With AM05, we obtain for CoPdCu2N [P4/mmm] a mean atomic volume of 10.9 Å³ per atom. Calculations on ordered MgSe0.5Te0.5 [R3m] with HSE yield a theoretical band gap of 2.59 eV. With HSE, we obtain for Ag2HgSnS2TeSe [P1] a theoretical smallest valence-to-conduction band gap at the same k-point of 0.591 eV. With GGA-PBEsol, we obtain for dhcp Pd (+0.8% axial strain in the [11-20] direction) a lowest ω_opt(Γ) (< 0 if imaginary) of 55.66 cm⁻¹. Calculations on ordered In0.4Al0.6As0.8Sb0.2 [R3m] with r²SCAN yield a formation energy from the elements of -0.44 eV/atom. Calculations on MgSnAs2 [Pna21] with GGA-PBEsol (remark: without LO-TO splitting) yield a maximum zone-center phonon frequency (no LO-TO splitting) of 285 cm⁻¹. Calculations on ordered Ga0.75Al0.25Sb [Pm] with DFT-LDA yield a mean atomic volume of 27.9 Å³ per atom. Calculations on ordered Mg2Sn0.5Ge0.5O4 [P3m1] with MACE-MPA-0 (machine-learned potential) yield a bulk modulus B of 103 GPa.